Simulation summary

TlIn [R3̄m, no. 166], Mg on the In site (Mg_In), 1 of 16 replaced; GGA-PBE; density of states within about 0.4 eV of the Fermi energy 0.574 states/eV per atom